compound, symmetry, system, method, remark, "single-grain lattice thermal conductivity κ_l (a axis, 100 nm grain) [W/m·K]", κ_L along b in a single 100 nm grain [W/m·K], lattice thermal conductivity along the c axis within a single 100 nm grain [W/m·K]
TlIn3S5, C2/m, at 300 K, r²SCAN, -, 0.43, 1.1, 0.57
PtGaCrO6, P42nm, at T = 600 K, r²SCAN, "metallic, and in good metals electrons carry most of the heat; the lattice part leaves out scattering by electrons, so may be too high", 6.2, 6.2, 6.7
ZnAs, P-1, at 300 K, r²SCAN, "metallic, and in good metals electrons carry most of the heat; the lattice part leaves out scattering by electrons, so may be too high", 3.7, 3.2, 1.8
33R-silicon carbide, -, at T = 300 K, r²SCAN, -, 96, 96, 66
ordered BeSnAs0.5P1.5, C2, at T = 600 K, r²SCAN, -, 4.9, 5.1, 5.2
Sr2NiSbO6, I4/m, at T = 600 K, r2SCAN+U, -, 1.8, 1.8, 1.7
Ba2Te3, P-1, at T = 300 K, r2SCAN+rVV10, -, 0.96, 0.97, 0.81
AgZn2GaS4, I-42m, at T = 600 K, r²SCAN, -, 1.4, 1.4, 1.3
Gd2SiO5 (gadolinium oxyorthosilicate), C2/c, at T = 600 K, r²SCAN, -, 1.5, 1.5, 1.6
SrCrO4 (strontium chromate), I41/a, at T = 600 K, r²SCAN, -, 1.6, 1.6, 1.2
CaLaGaO4, Pnma, at 600 K, r²SCAN, -, 1.9, 3.2, 2.5
BaSi(BO3)2, R-3, at T = 300 K, r²SCAN, -, 7.7, 7.7, 1.7
Be3Al2Si6O18, P6/mcc, at 300 K, r²SCAN, -, 6.5, 6.5, 9.6
Cu6GeMoS8, P63mc, at T = 300 K, r²SCAN, -, 2.7, 2.7, 2.2
ZnIn2Se2S2, C2, at 300 K, r2SCAN+rVV10, -, 3.5, 3.1, 3.1
CrO(OH) (chromium oxide hydroxide), Pmn21, at T = 300 K, r2SCAN+U, -, 32, 20, 24